## Zn4NiY (R3m, #160), on the lattice of YPdZn4
SevenNet-l3i5 (machine-learned potential) results
lowest optical phonon at the zone centre (negative if imaginary): 45.46 cm⁻¹

## Zn2IrMg (I-4m2, #119)
GGA-PBEsol results
lowest optical phonon at the zone centre (negative if imaginary): 116.2 cm⁻¹

## CdBaB2O5 (C2, #5)
GGA-PBEsol results
lowest optical phonon at the zone centre (negative if imaginary): 54.65 cm⁻¹
mean electronic relative permittivity: 3.234
long-wavelength refractive index (mean over directions): 1.798

## ZnIr2Sn2 (P-3m1)
GGA-PBEsol results
lowest optical phonon at the zone centre (negative if imaginary): 75.75 cm⁻¹

## LuRb3Cl6 (R-3, #148)
r²SCAN results
lowest optical phonon at the zone centre (negative if imaginary): 47.63 cm⁻¹

## TlKH2Br4 (I422, #97)
B3LYP results
lowest optical phonon at the zone centre (negative if imaginary): 14.44 cm⁻¹

## vanadium aluminium carbide MAX phase, -1.5% biaxial strain in the (11-20) plane, other dimensions held
MACE-MPA-0 (machine-learned potential) results
lowest optical phonon at the zone centre (negative if imaginary): 111.1 cm⁻¹

## PtTa (Pmma, #51)
PET-OMat-S (machine-learned potential) results
lowest optical phonon at the zone centre (negative if imaginary): 60.94 cm⁻¹

## AuCs2F (R-3m, #166)
WC results
lowest optical phonon at the zone centre (negative if imaginary): 45.41 cm⁻¹

## MgAgBr3 (R-3), on the lattice of MgAgCl3
GGA-PBEsol results
lowest optical phonon at the zone centre (negative if imaginary): -25.50 cm⁻¹
mean electronic relative permittivity: 4.805
long-wavelength refractive index (mean over directions): 2.192
birefringence (extraordinary less ordinary index): -0.083

## Cu3AgRu2 (Amm2, #38)
PET-OMat-S (machine-learned potential) results
lowest optical phonon at the zone centre (negative if imaginary): 53.15 cm⁻¹

## Ge4C (R3m, #160), +1% biaxial strain in the (0001) plane
GGA-PBEsol results
lowest optical phonon at the zone centre (negative if imaginary): 48.96 cm⁻¹

## In6NP4As (R3, #146), +1% biaxial strain in the (0001) plane
r²SCAN results
lowest optical phonon at the zone centre (negative if imaginary): 54.96 cm⁻¹

## NaLi2Zr3Rh3Sn3 (Imm2), at 3 GPa
HSE results
lowest optical phonon at the zone centre (negative if imaginary): 105.6 cm⁻¹

## Cu3Rh (Pmm2, #25)
GGA-PBEsol results
lowest optical phonon at the zone centre (negative if imaginary): 86.92 cm⁻¹
electron-phonon coupling constant λ: 0.259
electrons' mean free path at 300 K: 9.422 nm

## CdAgLaSb2 (P3m1, #156), at 2 GPa
PET-OMat-S+D3(BJ) (machine-learned potential) results
lowest optical phonon at the zone centre (negative if imaginary): 46.12 cm⁻¹

## In4As3Sb (Pmm2)
GFN1-xTB (tight binding) results
lowest optical phonon at the zone centre (negative if imaginary): -30.48 cm⁻¹

## Mg2CdHgSe4 (Pm), +1% biaxial strain in the (100) plane
GGA-PBEsol results
lowest optical phonon at the zone centre (negative if imaginary): 21.67 cm⁻¹

## YCo4Ga (F-43m), -1% uniaxial strain along [001]
PET-OMat-S (machine-learned potential) results
lowest optical phonon at the zone centre (negative if imaginary): 106.5 cm⁻¹

## SrSi2-type barium silicide, +1% uniaxial strain along [001]
r²SCAN results
lowest optical phonon at the zone centre (negative if imaginary): 57.62 cm⁻¹

## HgNaCsF6 (P3m1, #156)
GGA-PBEsol results
lowest optical phonon at the zone centre (negative if imaginary): -81.52 cm⁻¹

## AgZnVO4 (I-4), +1.6% biaxial strain in the (100) plane
HSE results
lowest optical phonon at the zone centre (negative if imaginary): 58.04 cm⁻¹

## infinite-layer CuCaO2, +2% uniaxial strain along [100]
r²SCAN results
lowest optical phonon at the zone centre (negative if imaginary): 132.0 cm⁻¹

## CdRbP (P63/mmc, #194)
LDA results
lowest optical phonon at the zone centre (negative if imaginary): 47.76 cm⁻¹

## silver(II) sulphate (P-1, #2)
GGA-PBEsol results
lowest optical phonon at the zone centre (negative if imaginary): 65.71 cm⁻¹

## BiCdSrK2Sb (I212121, #24)
r²SCAN results
lowest optical phonon at the zone centre (negative if imaginary): 44.62 cm⁻¹

## In4SbPBi2 (I-4), +2% biaxial strain in the (001) plane
GGA-PBEsol results
lowest optical phonon at the zone centre (negative if imaginary): 30.00 cm⁻¹

## TiCdCu2STe3 (Cm, #8)
r²SCAN results
lowest optical phonon at the zone centre (negative if imaginary): 46.98 cm⁻¹

## PtRb2Se2 (Immm, #71), +1.2% biaxial strain in the (100) plane
SOGGA results
lowest optical phonon at the zone centre (negative if imaginary): 52.09 cm⁻¹

## ordered Cd0.2Zn0.8O (C2/m, #12)
r²SCAN results
lowest optical phonon at the zone centre (negative if imaginary): 95.67 cm⁻¹

## CoAgCuBr4 (I-4, #82), +3% uniaxial strain along [110], other dimensions held
CHGNet 0.3.0 (machine-learned potential) results
lowest optical phonon at the zone centre (negative if imaginary): -26.38 cm⁻¹

## PtNiRu2O8 (Immm, #71), on the lattice of Ru2PdPtO8
PET-OMat-S (machine-learned potential) results
lowest optical phonon at the zone centre (negative if imaginary): 161.9 cm⁻¹